Calculations on the etch reaction InF3(s) + Htfac(g) → InF2(tfac)(g) + HF(g) (tfac = trifluoroacetylacetonate) of bulk InF3 [R-3c] with r²SCAN+rVV10 yield a ΔE<sub>rxn</sub> per atom removed (overall reaction) of 2.83 eV.

With rev-vdW-DF2//r²SCAN+rVV10, we obtain for the reaction Cu* + HCl(g) + 2 CO(g) → Cu vacancy holding 1 H + CuCl(CO)2(g) at a top Cu atom (originally bonded to 1 O) on adsorbate-free Cu<sub>2</sub>O(111) (periodic surface cell, 1.24 nm² in area) (remark: not checked against measurements; its electronic state is in doubt) a ΔE<sub>rxn</sub> per atom removed (overall reaction) of -1.16 eV.

Calculations on the reaction Zr* + 4 F* + 3 HNMe2(g) → Zr vacancy + ZrF(NMe2)3(g) + 3 HF(g) at a top Zr atom (originally bonded to 6 F) on β-ZrF4(-111) (1.80 nm² cell) with HSE06-D3(BJ)//r²SCAN+rVV10 (remark: r2SCAN+rVV10 missed its lab check on which materials etch) yield a ΔE<sub>rxn</sub> per atom removed (overall reaction) of 5.77 eV.

With ωB97M-V//r²SCAN+rVV10, we obtain for the reaction Sn* + 4 F* + 2 NH3(g) → Sn vacancy + SnF2(NH2)2(g) + 2 HF(g) at a top Sn atom (originally bonded to 6 F) on (001) facet of SnF<sub>4</sub> (periodic surface cell, 1.65 nm² in area) (remark: r2SCAN+rVV10 missed its lab check on which materials etch) a ΔE<sub>rxn</sub> per atom removed (overall reaction) of 4.97 eV.

With rev-vdW-DF2//r²SCAN+rVV10, we obtain for the reaction Pb* + 2 F* + 2 Al(CH3)3(g) → Pb vacancy + Pb(CH3)2(g) + 2 AlF(CH3)2(g) at a top Pb atom (originally bonded to 7 F) on β-PbF<sub>2</sub> (111) facet (periodic surface cell, 1.35 nm² in area) (remark: r2SCAN+rVV10 missed its lab check on which materials etch; may include a rearrangement of the surface; the vacancy's form may be peculiar to r2SCAN+rVV10) a ΔE<sub>rxn</sub> per atom removed (overall reaction) of 2.17 eV.

Calculations on the etch reaction SrF2(s) + CH3COOH(g) → SrF(CH3COO)(g) + HF(g) of bulk SrF2 [Fm-3m] with ωB97M-V//r²SCAN+rVV10 (remark: only r2SCAN+rVV10 has a lab check's verdict) yield a ΔE<sub>rxn</sub> per atom removed (overall reaction) of 4.23 eV.

With HSE06-D3(BJ)//r²SCAN+rVV10, we obtain for the etch reaction 1/2 Ga2O3(s) + 3 HCl(g) + 2 CH3CN(g) → GaCl3(CH3CN)2(g) + 1.5 H2O(g) of bulk Ga2O3 [C2/m] (remark: only r2SCAN+rVV10 has a lab check's verdict) a ΔE<sub>rxn</sub> per atom removed (overall reaction) of -1.24 eV.

With HSE06-D3(BJ)//r²SCAN+rVV10, we obtain for the reaction Ti* + 4 F* + 2 HNMe2(g) → Ti vacancy + TiF2(NMe2)2(g) + 2 HF(g) at a top Ti atom (originally bonded to 4 O and 2 F) on fluorinated anatase TiO<sub>2</sub>(101), with 10.3 F per nm² (periodic surface cell, 1.16 nm² in area) (remark: r2SCAN+rVV10 missed its lab check on which materials etch) a ΔE<sub>rxn</sub> per atom removed (overall reaction) of 5.28 eV.

With r²SCAN+rVV10, we obtain for the reaction Fe* + 2 HCl(g) + 2 PMe3(g) → FeCl2(PMe3)2(g) + H2(g) at the added Fe atom (originally bonded to 4 Fe) on Fe(110) (one adatom) (periodic surface cell, 1.44 nm² in area) (remark: not checked against measurements) a ΔE<sub>rxn</sub> per atom removed (overall reaction) of -2.80 eV.

With r²SCAN+rVV10, we obtain for the etch reaction CuCl(s) + en(g) → CuCl(en)(g) (en = ethylenediamine) of bulk CuCl [F-43m] a ΔE<sub>rxn</sub> per atom removed (overall reaction) of 0.44 eV.

Calculations on the reaction Ni* + 2 F* + 2 C2H6(g) → Ni vacancy + Ni(C2H5)2(g) + 2 HF(g) at a top Ni atom (originally bonded to 5 F) on (110) facet of NiF<sub>2</sub> (periodic surface cell, 1.20 nm² in area) with rev-vdW-DF2//r²SCAN+rVV10 (remark: r2SCAN+rVV10 missed its lab check on which materials etch; its electronic state is in doubt) yield a ΔE<sub>rxn</sub> per atom removed (overall reaction) of 5.32 eV.

Calculations on the reaction Hf* + 4 F* + 3 C2H6(g) → Hf vacancy + HfF(C2H5)3(g) + 3 HF(g) at a top Hf atom (originally bonded to 6 F) on amorphous HfOF2 (1.39 nm² cell) with r²SCAN+rVV10 (remark: this method missed its lab check on which materials etch; one site of one small amorphous model) yield a ΔE<sub>rxn</sub> per atom removed (overall reaction) of 10.42 eV.

With ωB97M-V//r²SCAN+rVV10, we obtain for the etch reaction MnCl2(s) + 2 CH3COOH(g) → Mn(CH3COO)2(g) + 2 HCl(g) of solid MnCl<sub>2</sub> [R-3m] (remark: only r2SCAN+rVV10 has a lab check's verdict) a ΔE<sub>rxn</sub> per atom removed (overall reaction) of 2.73 eV.

Calculations on the reaction Al* + 3 F* + 2 H2O(g) → Al vacancy + AlF(OH)2(g) + 2 HF(g) at a top Al atom (originally bonded to 3 F and 3 O) on fluorinated (0001)-oriented alpha-phase Al<sub>2</sub>O<sub>3</sub>, fluorine areal density 10.2×10¹⁴ cm⁻² (rebuilt surface structure, A<sub>cell</sub> = 1.37 nm²) with r²SCAN+rVV10 (remark: this method missed its lab check on which materials etch; the surface has many rebuilt forms, and lower ones may exist) yield a ΔE<sub>rxn</sub> per atom removed (overall reaction) of 5.74 eV.

Calculations on the reaction Co* + 2 Cl* + 2 HI(g) → CoI2(g) + 2 HCl(g) at the added Co atom (originally bonded to 4 Cl) on (10-14) surface of CoCl<sub>2</sub> with one extra CoCl<sub>2</sub> unit (periodic surface cell, 1.49 nm² in area) with rev-vdW-DF2//r²SCAN+rVV10 (remark: r2SCAN+rVV10 missed its lab check on which materials etch; its electronic state is in doubt) yield a ΔE<sub>rxn</sub> per atom removed (overall reaction) of 0.85 eV.

With rev-vdW-DF2//r²SCAN+rVV10, we obtain for the reaction Zr* + 4 F* + CH4(g) → Zr vacancy + ZrF3(CH3)(g) + HF(g) at a top Zr atom (originally bonded to 6 F; already out on the surface, 6.4 Å from its lattice site) on fluorinated monoclinic ZrO<sub>2</sub>(-111) surface at a F coverage of 18.0 nm⁻² (rebuilt surface structure, A<sub>cell</sub> = 1.33 nm²) (remark: r2SCAN+rVV10 missed its lab check on which materials etch; the surface has many rebuilt forms, and lower ones may exist; the surface is metastable, as it has a lower form) a ΔE<sub>rxn</sub> per atom removed (overall reaction) of 4.34 eV.

Calculations on the reaction Hf* + 4 Cl* + 3 Hdmae(g) → Hf vacancy + HfCl(dmae)3(g) + 3 HCl(g) (dmae = 2-dimethylaminoethoxide) at a top Hf atom (originally bonded to 4 O and 3 Cl) on chlorinated monoclinic HfO2(-111), with 9.2 Cl per nm² (1.31 nm² cell) with r²SCAN+rVV10 (remark: this method missed its lab check on which materials etch; includes the strain of a crowded layer; may include a rearrangement of the surface) yield a ΔE<sub>rxn</sub> per atom removed (overall reaction) of 0.89 eV.

Calculations on the reaction La* + 3 Hacnac(g) → La vacancy holding 3 H + La(acnac)3(g) (acnac = 4-iminopent-2-en-2-olate) at a top La atom (originally bonded to 6 O) on adsorbate-free hexagonal La<sub>2</sub>O<sub>3</sub>(0001) surface (periodic surface cell, 1.20 nm² in area) with RPBE//r²SCAN+rVV10 (remark: r2SCAN+rVV10 missed its lab check on which materials etch) yield a ΔE<sub>rxn</sub> per atom removed (overall reaction) of -0.82 eV.

With rev-vdW-DF2//r²SCAN+rVV10, we obtain for the reaction Y* + 3 F* + 2 Hhfac(g) → YF(hfac)2(g) + 2 HF(g) at the added Y atom (originally bonded to 6 F) on (010) surface of YF<sub>3</sub> with one extra YF<sub>3</sub> unit (periodic surface cell, 1.66 nm² in area) (remark: r2SCAN+rVV10 missed its lab check on which materials etch) a ΔE<sub>rxn</sub> per atom removed (overall reaction) of 1.79 eV.

With r²SCAN+rVV10, we obtain for the etch reaction CaF2(s) + 2 HNMe2(g) → Ca(NMe2)2(g) + 2 HF(g) of solid CaF<sub>2</sub> [Fm-3m] a ΔE<sub>rxn</sub> per atom removed (overall reaction) of 7.96 eV.

Calculations on the reaction Zr* + 4 F* + 2 Htfac(g) → ZrF2(tfac)2(g) + 2 HF(g) (tfac = trifluoroacetylacetonate) at the added Zr atom (originally bonded to 6 F) on β-ZrF<sub>4</sub>(100) with one added ZrF<sub>4</sub> unit (periodic surface cell, 1.54 nm² in area) with rev-vdW-DF2//r²SCAN+rVV10 (remark: r2SCAN+rVV10 missed its lab check on which materials etch) yield a ΔE<sub>rxn</sub> per atom removed (overall reaction) of 1.13 eV.

With r²SCAN+rVV10, we obtain for the reaction Ga* + 3 F* + 2 iPrOH(g) → Ga vacancy + GaF(OiPr)2(g) + 2 HF(g) at a top Ga atom (originally bonded to 5 F) on 5-fold site on the GaF<sub>3</sub>(01-12) surface (periodic surface cell, 2.01 nm² in area) (remark: this method missed its lab check on which materials etch) a ΔE<sub>rxn</sub> per atom removed (overall reaction) of 5.12 eV.

Calculations on the reaction Ba* + 2 F* + CH3OH(g) → Ba vacancy + BaF(OCH3)(g) + HF(g) at a top Ba atom (originally bonded to 7 F) on BaF2(111) (1.48 nm² cell) with rev-vdW-DF2//r²SCAN+rVV10 (remark: r2SCAN+rVV10 missed its lab check on which materials etch) yield a ΔE<sub>rxn</sub> per atom removed (overall reaction) of 6.23 eV.

With HSE06-D3(BJ)//r²SCAN+rVV10, we obtain for the reaction Ca* + 2 HCl(g) + NH3(g) → Ca vacancy holding 2 H + CaCl2(NH3)(g) at a top Ca atom (originally bonded to 5 O) on adsorbate-free CaO(100) (periodic surface cell, 1.37 nm² in area) (remark: not checked against measurements) a ΔE<sub>rxn</sub> per atom removed (overall reaction) of -0.76 eV.